First-principles data

a-InGaZnO4 obtained at a quenching rate of 3 K ps⁻¹, O atom (bonded to 1 In and 3 Zn; 3.66 Å from the defect) at an O vacancy (charge +2; the missing O was bonded to 2 Ga and 2 Zn; nearest metals Ga at 2.1 Å, Zn at 2.2 Å, Zn at 2.3 Å, Ga at 2.3 Å and In at 3.4 Å)
functional: DFT-r2SCAN
remark: such values missed their lab check; a learned potential made the glass
¹⁷O quadrupolar coupling constant C_Q: 1.37 MHz
asymmetry parameter η of the electric field gradient tensor: 0.64

the reaction CH3CHCH* → CH3CCH* + H* on Al/Co-terminated CoAl(110)
functional: harmonic transition-state theory on rev-vdW-DF2
remark: this method missed its lab check on barriers
log₁₀ of the forward rate constant kf (s⁻¹) at 200 °C: 8.3
log₁₀ of the forward rate constant kf (s⁻¹) at 300 °C: 9.2
log₁₀ of the forward rate constant kf (s⁻¹) at 400 °C: 9.8
log10(k_rev/s⁻¹) at 300 °C, per site at unit coverages: 1.2

the gas-phase oxidative addition Ru(CH2CHCHCH2)(CO)2 + SiH2Cl2 → RuH(CH2CHCHCH2)(SiHCl2)(CO)2
functional: transition-state theory with Eckart tunneling on ωB97M-V//ωB97X-D3(BJ)
remark: this method missed its lab check on rates; a far lower saddle may exist; may be far slower at low pressure
log10(k∞/cm³ molecule⁻¹ s⁻¹) at 100 °C: -17.9
log10(k∞/cm³ molecule⁻¹ s⁻¹) at 200 °C: -17.3
log10(k∞/cm³ molecule⁻¹ s⁻¹) at 300 °C: -16.9
log10(k∞/cm³ molecule⁻¹ s⁻¹) at 400 °C: -16.6

the reaction N2H4* → 2 NH2* on Rh(111) precovered with 3.0 CH2CHCH2 per nm², 1.01 nm² cell
functional: RPBE//rev-vdW-DF2
remark: any barrier to entering the layer is left out
transition-state energy relative to the gas-phase reactant: 0.57 eV

Cu2O(100) with 5.6 bridging OH per nm² (a model of copper's native oxide), carrying the product of O-H* + RuO4 → O-RuO3(OH)*, reaction RuO3(OH)* + H2 → RuHO2(OH)2*, surface cell area 1.43 nm²
functional: optB88-vdW//r2SCAN+rVV10
remark: not checked against measurements; a spin crossing wasn't calculated; its electronic state is in doubt; the precursor's own reaction is doubtful
ΔE‡ (from the adsorbed state): 1.44 eV
apparent activation energy relative to the separated reactants: 1.34 eV

t-HfO2:Sr (P42/nmc) with 6.25% Sr on the cation sublattice and 3.12% charge-compensating V_O on the O sublattice, fully relaxed, single Hf30Sr2O62 SQS
functional: DFT-r2SCAN
remark: the same calculation in r2SCAN+rVV10 missed its lab check; the tetragonal cell is distorted, and is tetragonal only on average; linear only in small fields
average clamped static dielectric constant: 29.9
smallest principal component of the clamped static dielectric tensor: 27.0
median principal value of the static relative permittivity tensor, constant strain: 30.1
largest eigenvalue of the static dielectric tensor at fixed strain: 32.7

non-polar orthorhombic (Pbcn) HfO2 with La on 6.25% of the cation sites and Nb on 6.25% of the cation sites, stress-free, one quasi-random Hf28La2Nb2O64 cell
functional: DFT-r2SCAN
remark: not checked against measurements
theoretical energy gap (counting any defect levels): 3.9 eV

NiAl (Pm-3m), free-standing 1.29 nm thick (100) film, 9 atomic layers, both faces Al-terminated, with 6.1 Cl atoms/nm² adsorbed in an ordered layer on the top face, 300 K, current along [010]
functional: PBEsol on rescaled r2SCAN geometries
remark: not checked against measurements
ballistic Landauer conductance per width: 14.4 G₀/nm
Sharvin conductance per unit area: 0.864 ×10¹⁵ S/m²
ballistic conductance per unit area relative to bulk: 0.868
electrical conductivity normalized to the bulk value for the same constant relaxation time: 0.761
ballistic conductance normalized to the clean-film value in the same crystallographic direction: 0.903

hydrogen-terminated Si(001)-2×1 surface with SB steps in the non-rebonded configuration, reaction Si3H8(g) + H* → SiH3* + Si2H6(g) (exchange with a surface group; the molecule's Si atom gives one of its own H atoms to the leaving group, and takes the surface's) at a surface Si atom at a step's edge, 4.73 nm² supercell
functional: transition-state theory on ωB97M-V//r2SCAN+rVV10
remark: not checked against measurements
common logarithm of the rate constant in s⁻¹ for the adsorbed reactant to cross the barrier at 800 °C: 4.8
common logarithm of the rate constant in s⁻¹ for the adsorbed reactant to cross the barrier at 1000 °C: 6.0

rhombohedral Sr2Au6Ga3 (R-3c), r2SCAN-relaxed structure
functional: HSE06 + Boltzmann transport with a constant mean free path
remark: the same calculation in r2SCAN missed its lab check
apparent carrier concentration from the magnitude of the mean Hall coefficient at 295 K: 0.651 ×10²² cm⁻³
μH/λ at 295 K (mean free path λ in nm): 3.44 cm²/Vs

amorphous ternary oxide containing gallium and zinc in a mole ratio of 1 to 2, Zn atom (neighbours O at 1.92, 1.97 and 1.98 Å; nearest metal Ga at 2.86 Å; 1.73 Å from the defect) at an O vacancy (charge +1; the missing O was bonded to 2 Ga and 2 Zn; nearest metals Zn at 1.7 Å, Ga at 1.8 Å, Ga at 2.2 Å, Zn at 2.9 Å and Ga at 3.6 Å)
functional: LAK on r2SCAN geometries
remark: a learned potential made the glass; this form is never the stable one in HSE06
s contribution to the local spin moment in the PAW sphere: 0.025 electrons
α minus β p-electron population in the atom's PAW sphere: 0.034 electrons
atomic d spin population ρd within the PAW radius: 0.017 electrons

TiN(001)/a-Al2O3/TiN(001) stack with 5.2 excess O nm⁻² and an interstitial N, d = 1.0 Å from the electrode's outermost plane, interface 1, 8.6×10¹³ cm^-2
functional: DFT-HSE06
remark: one site in one model; includes another atom's leaving its site
number of electrons the electrode gains from the defect, from Bader analysis: -1.38
Bader charge of the N atom: -1.01 e

Pca2₁ ZrO2 with 6.25% La on cation sites, compensated by vacancies on 1.56% of O sites, one Zr30La2O63 quasi-random supercell as a single-domain (111) film, equibiaxial strain of -3%, Voigt axes set with 1 on the long axis and 3 on the polarization vector counted from the fluorite structure
functional: r2SCAN+rVV10
remark: not checked against measurements
effective piezoelectric coefficient d33,f of a clamped film along the film normal: -12.30 pm/V

Ge (Fd-3m), in shear on (111) along [-1-12], other stresses relaxed
functional: DFT-PBEsol
remark: past the first instability in r2SCAN
τ_true at shear strain γ = 24.5%: 7.55 GPa
τ_true at shear strain γ = 28%: 6.66 GPa

one Sr atom on free-standing pristine monolayer 1T-SnS2, where it lands
functional: r2SCAN+rVV10
remark: this method missed its lab check
distance from the sheet's mid-plane: 3.10 Å

H⁺ elimination from NHF2⁺ in vacuum to yield NF2
functional: ωB97M-V//ωB97X-D3(BJ)
remark: not checked against measurements
ΔE_diss(0 K): 5.42 eV

amorphous InGaZnO_x (In/Ga/Zn molar ratio 1/4/1), O atom (bonded to 1 In and 2 Ga at 1.82 to 2.07 Å), pristine structure from quench run 1
functional: r2SCAN with semicore states
remark: such values missed their lab check; a learned potential made the glass
¹⁷O quadrupolar coupling constant C_Q: 6.42 MHz

an O vacancy near the interface of SiO2 on Si3N4, 0.4 Å into the amorphous SiO2 from interface 1, at a site bonded to 2 Si
functional: HISS
remark: one site in one model; shallow levels aren't counted; the carrier is trapped on other atoms nearby
equilibrium trap charge state with EF at Ev of a-Si3N4: 2 e
most stable charge state when EF lies at the CBM of a-Si3N4: -2 e

slab model of the orthorhombic Pca21 HfO2 (001) surface (free-standing, 6 cation layers), polar direction [001], 1×2 periodicity, OH⁻/H⁺ adsorbed on the positive/negative surface, 1 of each ion per 52 Å² cell
functional: r2SCAN on r2SCAN+rVV10 geometries
remark: not checked against measurements
bulk energy of the parent phase with respect to monoclinic P21/c bulk: 61.7 meV per cation

acid ionization [Cu(OH)3(H2O)](aq) ⇌ H⁺(aq) + [Cu(OH)4]⁻(aq)
functional: ωB97M-V/SMD//B3LYP-D4 with no outer waters and a literature proton hydration energy
remark: this method missed its lab check; the method's mean absolute error on like measurements is 4.1 log units
pKa value at 25 °C: 2.0
standard Gibbs energy of reaction (ΔrG°) at 25 °C: 11.4 kJ/mol

perovskite BaTiO3 with 6 Ca for Ba in 8 formula units, one quasi-random cell, stress-free, space group P42mc, pseudocubic axes a ≤ b ≤ c
functional: DFT-PBEsol
remark: not checked against measurements; the perovskite cell's tilts and polarity may come from its cation order
mean metal–anion–metal bridging angle between octahedra: 158.6 deg

α-cristobalite SiO2(101) slab terminated by 4.9 single Si–OH groups per nm² of surface, etch step (*CH2)SiF2(CH3) + H2O(g) → *CH3 + SiF2(CH3)(OH)(g) (H2O breaking the last Si-C back bond), cell area 1.63 nm²
functional: transition-state theory on HSE06-D3(BJ)//r2SCAN+rVV10 with a CCSD(T) cluster correction
remark: r2SCAN+rVV10 missed its lab check on barriers
log base 10 of the number of barrier crossings per second per open site from the gas at 25 °C and 1 Torr: -29.0
log base 10 of the number of barrier crossings per second per open site from the gas at 250 °C and 1 Torr: -16.0
log base 10 of the number of barrier crossings per second per open site from the gas at 600 °C and 1 Torr: -8.9
log10 of the rate constant in s⁻¹ for passage from the adsorbed state through the TS at 25 °C: -28.7
log10 of the rate constant in s⁻¹ for passage from the adsorbed state through the TS at 250 °C: -11.2
log10 of the rate constant in s⁻¹ for passage from the adsorbed state through the TS at 600 °C: -1.9

2H-WS2 (P6_3/mmc), Y_W
functional: r2SCAN+rVV10
remark: this charge state isn't settled
Q_Bader(Y), q = 0: 1.75 e
Q_Bader(Y), q = -1: 1.72 e

gas-phase dissociative electron attachment e⁻ + SnMe(NH2)3 → SnMe(NH2)2⁻ + NH2
functional: CCSD(T)//ωB97X-D3(BJ)
remark: not checked against measurements
thermochemical threshold Eth(0 K): 1.36 eV